Task: estimate the HISS result for the (11-20) face of Cs₂LiIrBr₆ (No. 164) (film thickness 7.4 Å) (remark: doubtful: it includes the strain energy of another functional's geometry).
Answer: E_surf 0.1 J m⁻²

Q: What does MACE-MPA-0 (machine-learned potential) give for the (001) face of ordered Hf₀.₂Ti₀.₈C (No. 87) (film thickness 8.7 Å)?
A: The E_surf is 2.1 J m⁻².

Q: What does r2SCAN give for ScIn₂N₃ (No. 71)?
A: The lattice parameter along the a axis is 3.269 Å, the lattice parameter b is 4.652 Å, the c-axis length is 9.711 Å, the crystallographic density Dx is 7.122 g/cm³, the nearest-neighbor distance averaged over all atoms is 2.285 Å and the average distance d_avg from Sc to the 6 nearest atoms is 2.287 Å.

Q: What does PET-OMat-S (machine-learned potential) give for the point defect Ag_{Zr} in 1T-ZrTe₂ (No. 164) (1 of 9 replaced) (remark: doubtful: it includes the strain energy of another functional's geometry)?
A: The ΔE_sub is 3.7 eV.

Q: What does TM give for the neutral point defect V_{As} (site 4 of 6) in NbMo₃As₆ (No. 8) (30-site supercell)?
A: The density of states within about 0.4 eV of the Fermi energy is 0.481 states/eV per atom.

Task: estimate the PBEsol+D3(BJ)+U result for the neutral point defect V_{S} (site 1 of 2) in Cd₅ZnS₂Se₄ (No. 8) (36-site supercell).
Answer: computed width of the largest electronic gap close to EF 1.347 eV and computed energy gap between occupied and unoccupied states 1.347 eV

Q: What does GAM give for the (100) surface of Sc2S2Se (Immm) (11.1 Å film) (remark: doubtful: it includes the strain energy of another functional's geometry)?
A: The E_surf is 0.8 J m⁻².

Task: estimate the r2SCAN+SOC result for a neutral Zn-on-Rh antisite in Sc2Rh4ZnGa (P4/mmm) (32-atom cell, from the pure elements) (remark: doubtful: it includes the strain energy of another functional's geometry).
Answer: formation enthalpy 1.3 eV

Q: What does r2SCAN give for RbCuCl₃ (No. 140)?
A: The density of states within about 0.2 eV of the Fermi energy is 0.190 states/eV per atom.

Task: estimate the r2SCAN result for the (110) surface of SrScCuSeTe2 (Cmcm) (4.0 Å film).
Answer: E_vac − E_CBM 3.8 eV

Task: estimate the HSE06 result for a thin (110)-oriented layer of RhPtPd₂Ga₂ (film thickness ~7 Å, plane indexed on the ordered lattice).
Answer: computed band gap 0.0 eV

Q: What does PBEsol give for CaFeNiAs₂ (No. 119) (remark: not the ground state; without LO-TO splitting)?
A: The top zone-centre optical mode is 284 cm^-1.

Task: estimate the LDA result for the (100) face of Na₂ZnSiSe₄ (No. 82) (film thickness 10.0 Å).
Answer: computed minimum vertical band gap 2.222 eV

Task: estimate the r2SCAN result for In6GaAlN8 (Cm).
Answer: lattice parameter along the a axis 12.68 Å, lattice parameter b 3.427 Å and c-axis length 11.95 Å

Q: What does rVV10 give for Nb substituting for Ta in TaSn3S7Se (P3m1) (1 in 4)?
A: The density of states within about 0.4 eV of the Fermi energy is 0.234 states/eV per atom.

Task: estimate the PBEsol result for the point defect S_{Se} in La₂RhSe (No. 166) (1 of 7 replaced).
Answer: density of states within about 0.4 eV of the Fermi energy 0.515 states/eV per atom